Simulation summary

According to r2SCAN+rVV10 with HSE06 band edges, Pm-3m RuAl(111) on P-3m1 Ge2As2Te5(0001) (remark: this method failed a lab check: a barrier's change between two metals on one substrate) has a φ_Bn of 0.13 eV and a φ_Bp of 0.33 eV.

According to r2SCAN+rVV10 with HSE06 band edges, single-layer MoTe2/Ru (11-20) (remark: this method failed a lab check: a barrier's change between two contacts, against spectra) has a φ_Bn of 0.719 eV and a φ_Bp of 0.657 eV.

According to r2SCAN+rVV10 with HSE06 band edges, CoAl(110) on ZrO2(110) (polar orthorhombic hafnia structure) has a φ_Bn of 1.97 eV.

At the r2SCAN with HSE06 band edges level, the CaGe/β-Ga2O3 (001) metal-semiconductor junction (remark: this method failed its lab check) shows a φ_Bn of -0.14 eV and a φ_Bp of 4.33 eV.

At the r2SCAN+rVV10 with HSE06 band edges level, monolayer Sb2Te3 on ZrC(100) (remark: this method failed a lab check: a barrier's change between two contacts, against spectra) shows a φ_Bn of -0.236 eV and a φ_Bp of 0.97 eV.

At the r2SCAN with HSE06 band edges level, the ReSi/Si (111) metal-semiconductor junction, with Ir segregated at the interface (remark: this method failed its lab check) shows a φ_Bn of 0.64 eV and a φ_Bp of 0.48 eV.

At the r2SCAN+rVV10 with HSE06 band edges level, the tetragonal MoSi2 (001)/aragonite-type LaBO3 (101) interface (remark: this method failed a lab check: a barrier's change between two metals on one substrate) shows a φ_Bn of 2.66 eV and a φ_Bp of 4.07 eV.

At the r2SCAN with HSE06 band edges level, the LaH2/6H-SiC (0001) metal-semiconductor junction (remark: this method failed its lab check) shows a φ_Bn of 0.45 eV and a φ_Bp of 2.46 eV.